Calculated properties

- Ba<sub>2</sub>NiSbN (P4/mmm): r2SCAN+rVV10 electrons per atom (filled shells, Ba 5p) 6.0, band centre from the Fermi level (filled shells, Ba 5p) -13.70 eV, electrons per atom (filled shells, Ni 3d) 8.6, band centre from the Fermi level (filled shells, Ni 3d) -2.09 eV, electrons per atom (filled shells, Sb 5s) 1.8, band centre from the Fermi level (filled shells, Sb 5s) -8.54 eV
- C<sub>18</sub>H<sub>8</sub>BrCl<sub>2</sub>F<sub>3</sub>N<sub>4</sub> (P-1): r2SCAN+rVV10 electrons per atom (filled shells, C 2p) 2.6, band centre from the valence band top (filled shells, C 2p) -5.21 eV, electrons per atom (filled shells, H 1s) 0.7, band centre from the valence band top (filled shells, H 1s) -6.11 eV, electrons per atom (filled shells, N 2p) 3.3, band centre from the valence band top (filled shells, N 2p) -4.13 eV
- Th2Zn17-type Pr<sub>2</sub>Fe<sub>17</sub>: r²SCAN electrons per atom (filled shells, Pr 5d) 2.7, band centre from the Fermi level (filled shells, Pr 5d) -2.30 eV, electrons per atom (filled shells, Fe 3d) 6.7, band centre from the Fermi level (filled shells, Fe 3d) -2.51 eV
- C6H4LiNO3 (C2/c): r2SCAN+rVV10 electrons per atom (filled shells, H 1s) 0.7, band centre from the valence band top (filled shells, H 1s) -6.05 eV